## elementary step CH$_{2}$NH$_{2}$* → CH$_{2}$NH* + H* at the Hf/N-terminated (100) surface of HfN
harmonic transition-state theory on rev-vdW-DF2 results
remark: this method missed its lab check on barriers; the program warned about an electronic state; the barrier may be too low, as DFT didn't follow the whole path
200 °C forward rate constant, log10(k/s⁻¹): 1.7
300 °C forward rate constant, log10(k/s⁻¹): 3.6
400 °C forward rate constant, log10(k/s⁻¹): 4.9
lg(k$_{rev}$/s⁻¹) at 300 °C, site-normalised, unit coverages: 0.9

## gas-phase reaction C6H5NH2 + Si(OH)3(Si(OH)3) → SiH(OH)3 + Si(OH)3(NHC6H5), second reactant: a molecular model of an oxygen vacancy, which is an Si-Si bond; surface modeled: silica
ωB97M-V//ωB97X-D3(BJ) results
remark: not checked against measurements
reaction enthalpy ΔH$_{r}$ (298 K): -99.0 kJ mol⁻¹
Gibbs free energy of the products relative to the reactants at 100 °C and 1 bar: -100.9 kJ mol⁻¹
Gibbs free energy of the products relative to the reactants at 200 °C and 1 bar: -101.2 kJ mol⁻¹
Gibbs free energy of the products relative to the reactants at 300 °C and 1 bar: -101.5 kJ mol⁻¹
Gibbs free energy of the products relative to the reactants at 400 °C and 1 bar: -101.7 kJ mol⁻¹

## amorphous HfO$_{2}$ with 6.7×10¹⁴ OH/cm², reaction OH* + Hthd → thd* + H2O (Hthd = 2,2,6,6-tetramethyl-3,5-heptanedione (enol)), 10 Pa gas pressure, 2.39 nm² cell
transition-state theory on HSE06-D3(BJ)//r2SCAN+rVV10 results
remark: r2SCAN+rVV10 missed its lab check on sticking probabilities; no saddle was found; one patch of a glass that a learned potential made; other bonds change too; with estimated vibrations
log10 of the site-normalized net reaction rate in s⁻¹ at 150 °C, with competing channels neglected: 4.1
log10 of the site-normalized net reaction rate in s⁻¹ at 250 °C, with competing channels neglected: 4.2
log10 of the site-normalized net reaction rate in s⁻¹ at 350 °C, with competing channels neglected: 4.2
log10 of the site-normalized net reaction rate in s⁻¹ at 450 °C, with competing channels neglected: 4.2

## diamond cubic silicon [Fd$\bar{3}$m, No. 227], complex formed by antimony on a lattice site and interstitial carbon (Sb$_\text{Si}$–C$_\text{i}$), charge 0, spin 1/2, about Cs symmetry, nucleus: Si with 3 Si at 2.35 to 2.37 Å and 1 Sb at 2.66 Å, 5.86 Å from the atom with the most spin
DD-PBE0 on HSE06 geometries results
Voronoi atomic spin population ρ: 0.090 electrons

## pyridine adsorbed on bare monoclinic WO3(001), molecularly adsorbed at 0.92 per nm²
r2SCAN+rVV10 results
min. d(N–W), adsorbate N to surface W: 2.35 Å

## vapor-phase conversion of IrCl₃ and Al(CH₃)₃ into Ir(CH₃)Cl₂ and Al(CH₃)₂Cl by exchange of ligands
ωB97X-D3(BJ) results
internuclear separation of the reacting Ir–Cl bond in the first reactant: 2.18 Å
Mayer's bond order for the reacting iridium-chlorine bond in the first-listed reactant: 1.14
first reactant's Hirshfeld charge on iridium: 0.28 e
length of the aluminum–carbon bond that reacts in the second reactant: 1.96 Å
Mayer bond order (MBO) of the reactive Al–C bond in the second reactant: 1.05
Hirshfeld charge of the aluminum atom in the second reactant: 0.59 e

## adsorbed CH$_{3}$C(CH$_{2}$)CH$_{3}$ on the Al-terminated γ-TiAl(110) surface
rev-vdW-DF2 results
remark: this method missed its lab check on binding energies
adsorption Gibbs free energy ΔG$_{ads}$(T, p) at T = 200 °C and p = 10 Pa, harmonic approximation: 0.64 eV
adsorption Gibbs free energy ΔG$_{ads}$(T, p) at T = 300 °C and p = 10 Pa, harmonic approximation: 0.87 eV
adsorption Gibbs free energy ΔG$_{ads}$(T, p) at T = 400 °C and p = 10 Pa, harmonic approximation: 1.10 eV

## amorphous ZrO$_{2}$/amorphous Al$_{2}$O$_{3}$ heterostructure, O atom (bonded to 1 Al at 1.86 Å and 2 Zr at 2.05 to 2.13 Å; 2.9 Å from the defect's centre; 1.6 Å into the amorphous ZrO2 from the interface) at an O vacancy (charge +1; spin moment 1 μB; 3.1 Å into the amorphous ZrO2 from the interface) in a stack
PBEsol ΔSCF on HSE06 geometries results
remark: atoms' shifts narrowly missed their lab check; one small model of the interface; the mean of any spin-split line; includes a wider rearrangement of the stack
O 1s core-level shift with respect to the mean binding energy in the interior of a-ZrO$_{2}$ without the defect: 0.91 eV

## Ruddlesden-Popper Sr2TiO4 with 2 La for Sr and 2 Na for Sr in 4 formula units, lowest arrangement found, stress-free, space group Cmm2
DD-PBE0 on r2SCAN+rVV10 geometries results
remark: not checked against measurements
theoretical band gap E$_{g}$: 4.0 eV

## vapor-phase conversion of WF$_{6}$ and SiH$_{3}$ into WF$_{5}$ and SiH$_{3}$F by an abstraction mechanism
r2SCAN-D4//ωB97X-D3(BJ) results
remark: the same calculation in ωB97M-V missed its lab check on activation energies; strong spin-orbit coupling is left out
enthalpy of the doublet transition state relative to the separated reactants at 298 K: 19.8 kJ mol⁻¹

## NH$_{2}$/OH/NH-terminated amorphous Si$_{2}$N$_{2}$O (1.7, 3.4 and 3.4 groups/nm², respectively), band of the rock of NH2 bonded to Si (mixed with the motion of the slab's own bonds; the higher in wavenumber of 2 such; one mode per cell), 1.2 nm² supercell
PBEsol results
remark: not checked against measurements; one small patch, and a learned potential made the glass
surface-normal component of the infrared intensity per cell: 6.4 km/mol

## a-Ga-Zn-O (cation ratio Ga:Zn = 1:1), H atom (neighbours Zn at 1.61 Å (which has 3 O), Ga at 2.03 Å (4 O); nearest O at 2.52 and 2.59 Å) at an O vacancy holding one H (charge +1; as H on metal; the missing O was bonded to 2 Ga and 1 Zn; nearest metals Zn at 1.9 Å, Ga at 2.1 Å, Ga at 2.2 Å, Ga at 3.2 Å and Zn at 3.2 Å)
LAK on r2SCAN geometries results
remark: such values missed their lab check, which had only other elements; a learned potential made the glass
²H C_Q: 0.070 MHz
quadrupole asymmetry parameter η: 0.03

## a Si dangling bond (backed by three Si) near the interface of SiO2 on Si0.75Ge0.25(001) strained to Si, 0.8 Å into the Si0.75Ge0.25 from interface 2, total charge 0, reaction: Si-F + H2O → Si-OH + HF
HISS + transition-state theory with a kT/h prefactor results
remark: one path at one site in one model; may include a change elsewhere in the stack; not checked against measurements
order of magnitude, log10(k/s⁻¹), of the forward rate with zero-point vibrational energy correction at 125 °C: 4.2
order of magnitude, log10(k/s⁻¹), of the forward rate with zero-point vibrational energy correction at 400 °C: 8.0
log10(k$_{rev}$/s⁻¹) with zero-point energy correction at 125 °C: 7.5
log10(k$_{rev}$/s⁻¹) with zero-point energy correction at 400 °C: 9.9

## initially bare Si0.5Ge0.5(100), with buckled dimers (p(2×2)), after adsorbing 9.8 Br per nm², reaction 1/2 Br2(g) → Br(surface), surface unit cell of 1.23 nm²
HSE06//r2SCAN+rVV10 results
remark: r2SCAN+rVV10 missed its lab check on metals; a rebuilt layer, which a real surface needn't reach; one random arrangement of the alloy
mean energy of reaction for building up this coverage from zero: -1.49 eV
mean energy change of the reaction on going from 8.2 nm⁻² to this coverage: -0.64 eV

## a-InGaZnO (In:Ga:Zn = 2:3:1), O atom (neighbours Ga at 1.79 Å (which has 4 O), Zn at 1.91 Å (4 O), In at 2.16 Å (4 O); 3.14 Å from the defect) at an O vacancy holding one H (charge -1; as H on metal; the missing O was bonded to 1 In and 2 Ga; nearest metals Ga at 1.8 Å, Ga at 1.8 Å, In at 2.1 Å, Ga at 3.6 Å and Ga at 3.6 Å)
r2SCAN ΔSCF results
remark: not checked against measurements; a learned potential made the glass; it may ionize in a larger cell; metals trap two of the electrons, and in HSE06 such forms are almost never as stable as charge +1; without the cell's charged background, about 0.2 eV higher per unit of positive charge
O 1s XPS binding energy shift vs. the mean over O atoms in the defect-free film: -0.60 eV

## gaseous HfMeCl3, name: trichloro(methyl)hafnium
ωB97M-V//ωB97X-D3(BJ) results
C 2p component of the MO emptied upon vertical ionization: 68 %
Hf 5d component of the MO emptied upon vertical ionization: 14 %
H 1s component of the MO emptied upon vertical ionization: 4 %
root-mean-square radius of the orbital emptied on vertical ionisation: 1.4 Å